When Zn substituting for Cu in Cu2CrGaO4 (space group C2/m) (1 in 8) is calculated with r2SCAN, the net spin magnetisation per cell is 1 Bohr magnetons and the maximum site-projected spin moment is 2.571 Bohr magnetons.
When the (001) surface of Au4Cu2Zn3 (space group C2/m) (11.8 Å film) is calculated with HSE06 (remark: doubtful: the k-mesh, or the interpolation on it, may be too coarse), the D(E) averaged from about 0.2 eV below to about 0.2 eV above EF is 0.222 states/eV per atom.
We ran PET-OMAD-S (machine-learned potential) on NbMo3 (space group Immm, #71) and found that its GH is 81.84 GPa, its Hill Young's modulus EH is 219.9 GPa, its Poisson's ratio νH in the Hill approximation is 0.343, its polycrystalline longitudinal sound velocity is 5.852 km/s, its speed of sound (shear waves, polycrystal) is 2.859 km/s and its ΘD (elastic) is 381.1 K.
When the (11-20) CoCu5Sn6 surface (space group R-3, #148) (film thickness 10.6 Å) is calculated with rVV10 (remark: doubtful), the D(E) averaged from about 0.2 eV below to about 0.2 eV above EF is 0.634 states/eV per atom.
When NaPrO2 (space group I41/amd) is calculated with TASK, the magnetic moment per atom is 0.50 Bohr magnetons per atom.
When IrCo2Al (space group P4/mmm, #123) is calculated with PBEsol, the stiffness matrix element C13 is 184.9 GPa, the stiffness matrix element C33 is 314.6 GPa, the stiffness matrix element C44 is 166.3 GPa, the Poisson's ratio νH in the Hill approximation is 0.261, the polycrystalline longitudinal sound velocity is 6.035 km/s and the speed of sound (shear waves, polycrystal) is 3.431 km/s.
We ran r2SCAN on Ag5Cu4 (space group I4/mmm, #139) and found that its D(E) averaged from about 0.2 eV below to about 0.2 eV above EF is 0.296 states/eV per atom.
We ran WC on the (110) MgNbRuAl surface (space group F-43m, #216) (film thickness 8.8 Å) (remark: doubtful: it includes the strain energy of another functional's geometry) and found that its surface energy σ is 2.06 J m⁻².
We ran r2SCAN on Pb2MgN6Ge6O6 (space group R-3, #148) and found that its conduction-band effective mass is 1.23 mₑ.
When Ti5NbC2 (space group Pm, #6) is calculated with PET-MAD-S 1.6 (machine-learned potential), the speed of sound (shear waves, polycrystal) is 3.323 km/s and the ΘD (elastic) is 454.1 K.
We ran r2SCAN on a slab cut parallel to the (11-20) plane of Ru2Co2NiAl5 (~8 Å thick, indexed on the ordered crystal's axes, outermost Al replaced by Si) (remark: doubtful) and found that its maximum site-projected spin moment is 1.025 Bohr magnetons.
We ran PET-OMAD-S (machine-learned potential) on Cs4Ca2Cl4I3Br (space group Amm2, #38) and found that its ΔHf is -2.07 eV/atom.